Calculated properties

Formula, System, Theory, Remark, Result
MgF₂(110), "ligand transfer F* + Ga(CH3)3 → CH3* + GaF(CH3)2, which hands CH3 to a top Mg atom (originally bonded to 5 F), 1.58 nm² cell", r2SCAN+rVV10, the ligand ends on another atom, "zero-point vibrational energy correction to the overall reaction energy, separated reactants to separated products -0.03 eV"
(101) surface of α-cristobalite SiO₂ with 4.9 Q³ silanols per nm², "reaction O-H* + SiH2(NMe2)2 → O-SiH2(NMe2)* + HNMe2 (first ligand exchange), 1.63 nm² cell", r2SCAN+rVV10, other bonds change too, change in zero-point energy from isolated reactants to isolated products 0.02 eV
"hydroxylated rutile SnO2(110), with 4.7 terminal OH and 4.7 bridging OH per nm²", "reaction O-H* + O-SnMe(NMe2)2* → (O)2SnMe(NMe2)* + HNMe2 (later ligand exchange; following O-H* + SnMe(NMe2)3 → O-SnMe(NMe2)2* + HNMe2; the grafted Sn is bonded to one O and one OH of the surface), 1.29 nm² cell", r2SCAN+rVV10, other bonds change too; sensitive to the slab's thickness, "zero-point correction to ΔE_rxn, to the separated products 0.08 eV"
Si(100) 2×1 with both atoms of every dimer bearing one Cl, "etch step Cl(g) → Cl (on its neighbour Si), with the surface's Si-Si parted (the first reaction of Cl• near the C-Si back bond of (*Si)2CCl2; once the site has reacted with 1 Cl2; C in place of the reacting Si atom), 1.18 nm² cell", r2SCAN+rVV10, includes the strain of a crowded layer; the path was followed in a higher electronic state; without the halogen atom's spin-orbit coupling, "zero-point contribution to the reaction energy, referenced to the separated reactants and taken to the product 0.04 eV"
amorphous LaAlO3, "reaction Al-O + HF → Al-F + H-O of one molecule with one Al-O bond, at one 1.76 Å bond picked for a low product, with the attacked Al bonded to 4 O, and the leaving O to 2 Al and 1 La at angles of 95° and 121° to the bond", r2SCAN+rVV10, a learned potential made the glass; other bonds change too; the molecule falls apart with no barrier; the attacked bond doesn't fully break, ZPE correction to ΔE_rxn (relative to the separated gas molecule and glass) 0.09 eV
"hydroxylated m-HfO₂(1̄11) surface with 2.3 nm⁻² terminal OH, 2.3 nm⁻² bridging OH and 2.3 nm⁻² H₂O", "reaction O-H* + HfCl4 → O-HfCl3* + HCl (first ligand exchange), 1.31 nm² cell", r2SCAN+rVV10, other bonds change too, change in zero-point energy from isolated reactants to isolated products -0.14 eV
β-ZrF₄(100) surface, "ligand transfer F* + SiBr4 → Br* + SiFBr3, which hands Br to a top Zr atom (originally bonded to 6 F), 1.54 nm² cell", r2SCAN+rVV10, the product has a lower form, "zero-point vibrational energy correction to the overall reaction energy, separated reactants to separated products 0.02 eV"
bare Pt(111), "reaction BH3 → BH2* + H* (dissociative adsorption), 1.07 nm² cell", r2SCAN+rVV10, its electronic state is in doubt; other bonds change too, "ΔE_ZPE of the product state, referenced to the separated reactants 0.00 eV"
a-Al₃O₃N, "reaction Al-O + NH3 → Al-NH2 + H-O of one molecule with one Al-O bond, at one 1.98 Å bond picked for a low transition state, with the attacked Al bonded to 4 O and 1 N, and the leaving O to 3 Al at angles of 89° and 138° to the bond", r2SCAN+rVV10, a learned potential made the glass; other bonds change too; the attacked bond doesn't fully break, ZPE correction to ΔE_rxn (relative to the separated gas molecule and glass) 0.13 eV
fluorine-passivated Si₀.₅Ge₀.₅(100)-2×1 surface with a single F bonded to every dimer atom, "etch step (*Ge)(*GeF)(*Si)SiF + H(g) → (*GeF)(*Si)SiHF + *Ge• (H• breaking the Si-Ge back bond, from the Si side), at a site with one Si that starts bonded to F at 1.59, Si at 2.35, Ge at 2.39 and Ge at 2.47 Å, whose 2.39 Å bond breaks, 1.22 nm² cell", r2SCAN+rVV10, one random arrangement of the alloy, vibrational zero-point correction to the product energy with respect to the infinitely separated reactants 0.20 eV
bare (101̄0) surface of β-Si₃N₄, "etch step ClF3(g) → ClF2 (on 2 N) + F (on 1 Si), with the surface's N-Si and N-Si parted (ClF3 breaking its Cl-F bond), 1.32 nm² cell", r2SCAN+rVV10, -, vibrational zero-point correction to the product energy with respect to the infinitely separated reactants 0.04 eV
a-La₂O₃, "reaction La-O + H2 → La-H + H-O of one molecule with one La-O bond, at one 2.39 Å bond picked for a low transition state and for a low product, with the attacked La bonded to 6 O, and the leaving O to 3 La at angles of 105° and 106° to the bond", r2SCAN+rVV10, a learned potential made the glass; other bonds change too; the attacked bond doesn't fully break, ZPE correction to ΔE_rxn (relative to the separated gas molecule and glass) 0.19 eV
bare Al(111) surface, "reaction Cl* + AlMe2* → AlMe2Cl (ligand's removal by a reducing agent's fragment; following AlMe2Cl → AlMe2* + Cl*; the grafted Al is bonded to two Al of the surface), 1.10 nm² cell", r2SCAN+rVV10, -, "zero-point correction to ΔE_rxn, to the separated products 0.01 eV"
a-La₂Si₂O₇, "reaction Si-O + HF → Si-F + H-O of one molecule with one Si-O bond, at one 1.61 Å bond picked as typical, with the attacked Si bonded to 4 O, and the leaving O to 1 Si and 3 La at angles of 94°, 96° and 145° to the bond", r2SCAN+rVV10, a learned potential made the glass; other bonds change too; the attacked bond doesn't fully break, ZPE correction to ΔE_rxn (relative to the separated gas molecule and glass) 0.12 eV
otherwise H-passivated 4H-SiC(0001̄), "reaction B(CH3)3(g) → B(CH3)2* + CH3* (dissociative adsorption) at two neighbouring top atoms (bare C and bare C), 0.98 nm² cell", r2SCAN+rVV10, -, "ΔE_ZPE of the product state, referenced to the separated reactants 0.17 eV"
"fluorinated bixbyite Y2O3(111), with 3.1 F per nm²", "ligand transfer F* + TiCl4 → Cl* + TiFCl3, which hands Cl to a top Y atom (originally bonded to 3 O and 3 F), 1.94 nm² cell", r2SCAN+rVV10, the ligand ends on another atom, "zero-point vibrational energy correction to the overall reaction energy, separated reactants to separated products 0.01 eV"
clean α-MoO₃(010), "ligand transfer O* + PF5 → O-PF4* + F*, which hands F to a top Mo atom (originally bonded to 6 O), 1.29 nm² cell", r2SCAN+rVV10, the ligand ends on another atom; the slab may be too thin, "zero-point contribution to the reaction energy, referenced to the separated reactants and taken to the product 0.03 eV"
"Ge(110), with one H on each top Ge atom", "etch step (*Ge)(*GeH)2GeBr + Br2(g) → (*Ge)(*GeH)GeBr2 + *GeHBr (Br2 breaking the Ge-Ge chain bond), 1.36 nm² cell", r2SCAN+rVV10, "a ligand bridges two atoms, which the equation doesn't show; other bonds change too", "zero-point contribution to the reaction energy, referenced to the separated reactants and taken to the product 0.01 eV"
bare (001) surface of β-Mo₂N, "etch step NF3(g) → 3 F (each on 1 Mo) + N (on 5 Mo) (NF3 breaking its N-F bond), 1.44 nm² cell", r2SCAN+rVV10, "its electronic state is in doubt; r2SCAN+rVV10's magnetism here may be an artefact; the surface is metastable, as it has a lower form", "zero-point contribution to the reaction energy, referenced to the separated reactants and taken to the product -0.03 eV"
bare Ir(111) surface, "reaction F* + SiMe3* → SiMe3F (ligand's removal by a reducing agent's fragment; following SiMe3F → SiMe3* + F*; the grafted Si is bonded to one Ir of the surface), 1.02 nm² cell", r2SCAN+rVV10, other bonds change too, "zero-point correction to ΔE_rxn, to the separated products 0.02 eV"
(101̄0) surface of ruthenium carrying 6.5 Cl per nm² on the terrace, "etch step *RuOCl + *Cl → RuOCl2(g) (the Ru is an adatom, and takes Cl from the terrace), 0.92 nm² cell", r2SCAN+rVV10, r2SCAN+rVV10's magnetism here may be an artefact; the open-shell product is less sure, ZPVE correction to the reaction energy to the isolated products -0.06 eV
a-MgAl₂O₄, "reaction Al-O + HF → Al-F + H-O of one molecule with one Al-O bond, at one 1.84 Å bond picked for a low transition state, with the attacked Al bonded to 5 O, and the leaving O to 2 Al and 1 Mg at angles of 94° and 141° to the bond", r2SCAN+rVV10, a learned potential made the glass; other bonds change too; the attacked bond doesn't fully break, ZPE correction to ΔE_rxn (relative to the separated gas molecule and glass) 0.11 eV
clean In₂O₃(111) surface of the bixbyite phase, "ligand transfer O* + TaF5 → O-TaF4* + F*, which hands F to a top In atom (originally bonded to 5 O), 1.78 nm² cell", r2SCAN+rVV10, the ligand ends on another atom, "zero-point contribution to the reaction energy, referenced to the separated reactants and taken to the product 0.04 eV"
a-AlN, "reaction Al-N + CH3OH → Al-OCH3 + H-N of one molecule with one Al-N bond, at one 1.83 Å bond picked for a low product, with the attacked Al bonded to 4 N, and the leaving N to 3 Al at angles of 116° and 136° to the bond", r2SCAN+rVV10, a learned potential made the glass; other bonds change too; the molecule falls apart with no barrier, ZPE correction to ΔE_rxn (relative to the separated gas molecule and glass) 0.19 eV
a-InGaZnO₄, "reaction Zn-O + CH3OH → Zn-OCH3 + H-O of one molecule with one Zn-O bond, at one 2.01 Å bond picked as typical, with the attacked Zn bonded to 4 O, and the leaving O to 2 Zn and 2 In at angles of 107°, 118° and 127° to the bond", r2SCAN+rVV10, a learned potential made the glass; other bonds change too; the molecule falls apart with no barrier; includes a lasting rearrangement of the glass, ZPE correction to ΔE_rxn (relative to the separated gas molecule and glass) 0.12 eV
a-ZnSnO₃, "reaction Zn-O + H2 → Zn-H + H-O of one molecule with one Zn-O bond, at one 1.88 Å bond picked for a low product, with the attacked Zn bonded to 4 O, and the leaving O to 3 Zn at angles of 97° and 101° to the bond", r2SCAN+rVV10, a learned potential made the glass; other bonds change too; reducing the cations instead may be far more favourable; the molecule falls apart with no barrier, ZPE correction to ΔE_rxn (relative to the separated gas molecule and glass) 0.23 eV
amorphous GaF₃, "ligand transfer F* + Hacac → acac* + HF, which hands acac to a top Ga atom (originally bonded to 5 F), 1.39 nm² cell", r2SCAN+rVV10, one site of one small amorphous model; other bonds change too; the product has a lower form, "zero-point vibrational energy correction to the overall reaction energy, separated reactants to separated products -0.09 eV"
a-HfAl₂O₅, "reaction Hf-O + HCl → Hf-Cl + H-O of one molecule with one Hf-O bond, at one 2.07 Å bond picked as typical, with the attacked Hf bonded to 7 O, and the leaving O to 1 Al and 2 Hf at angles of 109° and 114° to the bond", r2SCAN+rVV10, a learned potential made the glass; other bonds change too; the molecule falls apart with no barrier; the attacked bond doesn't fully break, ZPE correction to ΔE_rxn (relative to the separated gas molecule and glass) 0.17 eV